Computed values

Crystal	Space group	Case	Functional	Remark	Result
N2 adsorbed on Ir(111) precovered with 3.9 NH per nm²	-	1.03 nm² cell	optB88-vdW//rev-vdW-DF2	the same calculation in rev-vdW-DF2 missed its lab check on clean surfaces; the layer rearranges into a lower form than its reference; the search may have missed a lower arrangement of the layer	adsorption energy, with more negative values meaning stronger binding -0.56 eV; weakening of adsorption relative to the clean surface (positive if weaker) 0.04 eV
isolated neutral Sb–I diatomic system	-	CM-frame energies, classical scattering off the repulsive wall of the lowest electronic state found	scalar-relativistic CCSD(T)	not checked against measurements	σm at 100 eV 6.00 Å²; σm at 300 eV 3.80 Å²
amorphous mixed oxide of indium, gallium and zinc in the atomic proportions 2:1:2	-	O atom (neighbours In at 2.13 Å (which has 5 O), In at 2.20 Å (6 O), In at 2.22 Å (5 O), In at 2.52 Å (6 O); 2.34 Å from the defect) at an O vacancy (charge +2; the missing O was bonded to 3 In and 1 Zn; nearest metals In at 2.1 Å, Zn at 2.1 Å, In at 2.3 Å, In at 2.7 Å and In at 3.3 Å)	HSE06 ΔSCF on r2SCAN geometries	not checked against measurements; a learned potential made the glass; without the cell's charged background, about 0.2 eV higher per unit of positive charge	O 1s core-level binding energy shift relative to the O average in the defect-free film -0.47 eV
antipolar orthorhombic (Pbca) HfO2 with La on 12.5% of the cation sites and W on 6.25% of the cation sites	-	stress-free, one quasi-random Hf26La4W2O64 cell	HSE06 on r2SCAN+rVV10 geometries	not checked against measurements	total energy relative to the ferroelectric orthorhombic phase (Pca21) 7.6 meV per formula unit
OH adsorbed on Rh(111)	-	-	rev-vdW-DF2	-	nearest surface Rh distance from adsorbate O 2.14 angstrom; d(O–H) in the adsorbate 0.97 angstrom
bare Si(100) p(2×2) surface with tilted dimers	-	surface Si atom (bonded to 3 Si, and to B of the adsorbate; 0.2 Å below the adsorbate-free surface's top heavy atom) beside reacted B2H6 (rearranged), surface coverage 0.85 nm⁻²	r2SCAN+rVV10	other products may be lower	shortest Si–Si bond length 2.36 angstrom; maximum Si–Si bond length 2.37 angstrom; silicon–boron bond distance to the adsorbate 2.03 angstrom
amorphous TiO2 surface bearing 4.1 OH groups per nm²	-	reaction MoCl5 → MoCl4* + Cl* at a full inhibitor layer of butylphosphonic acid (bound by BuPO3H2 + OH* → PC4H10O3* + H2O; 3.4 per nm²), 1.46 nm² supercell	r2SCAN+rVV10	not checked against measurements; a higher saddle may lie on the way; an unconfirmed saddle; one patch of a glass that a learned potential made	transition-state energy referenced to the reactants at infinite separation 0.60 eV; transition-state energy relative to the adsorbed state 1.34 eV; transition-state energy difference between the inhibited and uninhibited surfaces (inhibited − uninhibited, each at its best site) 2.01 eV
methyl-terminated amorphous SiO2 with residual OH (2.8 Si-CH3 and 1.4 OH per nm²), a model of SiOCH	-	reaction O-H* + HfI4 → O-HfI3* + HI, 1.45 nm² supercell	ωB97M-V//r2SCAN+rVV10	not checked against measurements; one patch of a glass that a learned potential made; the slab may have a lower form	reaction energy from the separated reactants to the adsorbed products -0.96 eV; overall reaction energy, separated reactants to separated products -0.52 eV; reaction energy from the separated reactants to the separated products, with the surface annealed -0.71 eV; E_des of the gaseous product 0.43 eV
bare Mo(110) slab	-	Si atom (in C4H12NSi; bonded to N and 2 C, and to 2 Mo of the surface) of reacted SiMe3(NMe2) (split into C4H12NSi (on Mo) and CH3 (on Mo)), surface coverage 0.89 nm⁻²	PBEsol ΔSCF on r2SCAN+rVV10 geometries	not checked against measurements; other products may be lower	core-level Si 2p3/2 binding-energy shift (relative to Si bonded to N and 3 C in gaseous SiMe3(NMe2), after adding the adsorbate-free surface's work function) -0.77 eV
tungstia	P21/c, #14	substitutional arsenic on the tungsten site (AsW)	DD-RSH-CAM	this method missed its lab check on levels	ZPL (h⁺ capture at q = -1) 1.95 eV; E_rel (h⁺ capture at q = -1) 1.76 eV; average phonon energy for hole capture in charge state -1 49 meV; lower-bound Huang-Rhys factor for capture of a hole by the defect with charge -1 36.0; classical barrier for nonradiative hole capture in charge state -1 0.00 eV
porous organosilicate glass (SiCOH) with two methyl groups to three Si (modelled as Si27C18O45H54)	-	reaction Si-O + H2O → Si-OH + H-O of one molecule with one Si-O bond, mean over 3 typical bonds	r2SCAN+rVV10	this method missed its lab check on reaction energies; the glass is a bond-switching model	ΔrE relative to the infinitely separated molecule and glass, negative if exoergic -0.01 eV
the gas-phase reaction MoCp2 + Si(NH2)4 → MoH(NHSi(NH2)3)Cp2	-	second reactant: a molecular model of an amino group; surface modeled: silicon nitride	ωB97X-D3(BJ)	-	H–N distance in the product (broken bond) 2.39 angstrom; MBO of the broken H–N bond in the product 0.00; product Mo-H bond length (bond formed by the reaction) 1.66 angstrom; Mayer bond order (MBO) of the newly formed Mo–H bond in the product 0.82; product Mo-N bond length (bond formed by the reaction) 2.09 angstrom; Mayer bond order (MBO) of the newly formed Mo–N bond in the product 0.80